With HSE06, we obtain for an H interstitial near the SiO2/GaN(1-100) interface (z = 4.6 Å into a-SiO2 (z = 0 at interface 1), nearest bonded atoms 1 O at q = +1 and 1 Si at q = -1) (remark: one site in one model; one charge is only metastable; its depth differs with its charge; this method missed its lab check) a +1/0 trap level above the GaN valence band edge of 4.48 eV, a CTL (+1/0) depth below the GaN CBM of -1.27 eV, a +1/0 trap level above the valence band edge of amorphous SiO2 of 5.52 eV, a (+1/0) charge transition level below the CBM of amorphous SiO2 of 1.95 eV, a +1/-1 trap level above the GaN valence band edge of 3.58 eV and a CTL (+1/-1) depth below the GaN CBM of -0.37 eV.

With HISS, we obtain for near-interfacial nitrogen vacancy in the Al2O3/GaN(0001) system (depth 0.9 Å in the GaN, N-polar (000-1) face against Al2O3, interface 2) (remark: one site in one model; includes a wider rearrangement of the stack; the defect moves or rebonds away from this site; an unsure charge correction; the same calculation in HSE06 missed its lab check) a +3/+1 trap level above the GaN valence band edge of 1.76 eV.

With r²SCAN, we obtain for an N vacancy plus H close to the interface between Si3N4 and a polar face of GaN (1.4 Å deep in a-Si3N4 on N-face GaN (000-1), interface 2) (remark: one site in one model; the passivant doesn't stay bonded at the defect; its depth differs with its charge; the same calculation in HSE06 missed its lab check) a +2/0 trap level above the GaN valence band edge of 2.04 eV.

With TASK, we obtain for a near-interface N vacancy complexed with 2 H atoms at Al2SiO5/GaN(0001) (depth 1.5 Å in the GaN, Ga-polar (0001) face against Al2SiO5, interface 1) (remark: one site in one model; a metastable level in HSE06; its depth differs with its charge; the same calculation in HSE06 missed its lab check) a +1/0 trap level above the GaN valence band edge of 2.84 eV and a 0/-1 trap level above the GaN valence band edge of 2.61 eV.

With HISS, we obtain for an O vacancy near the interface of HfO2 on GaN(0001) (0.8 Å into the amorphous HfO2 from interface 1, the Ga face, (0001), of GaN against HfO2, at a site bonded to 1 Ga + 2 Hf) (remark: one site in one model; a metastable level in HSE06; includes a wider rearrangement of the stack; not converged with the cell's size; the same calculation in HSE06 missed its lab check) a +1/0 trap level above the GaN valence band edge of 2.44 eV.

With r²SCAN, we obtain for an Al vacancy near the heterointerface of Al0.25Ga0.75N grown pseudomorphically on GaN(0001) (in Al0.25Ga0.75N, 6.1 Å from interface 2 (GaN (000-1), N face, against Al0.25Ga0.75N), 4 N neighbours) (remark: one site in one model; one charge is only metastable; a broken-symmetry spin state; the same calculation in HSE06 missed its lab check) a +1/0 trap level above the GaN valence band edge of -0.03 eV.

With TASK, we obtain for an interface-adjacent H interstitial at the coherent Al0.5Ga0.5N/GaN(0001) heterointerface (Al0.5Ga0.5N side, 6.3 Å from interface 1, adjacent GaN (0001) with Ga polarity, charge state +1 at a 1 Ga + 1 N site, charge state -1 at a 1 Al + 2 Ga site) (remark: one site in one model; one charge is only metastable; the H stays a proton, with its electrons on the stack's own atoms; its depth differs with its charge; the same calculation in HSE06 missed its lab check) a +1/0 trap level above the GaN valence band edge of 3.58 eV.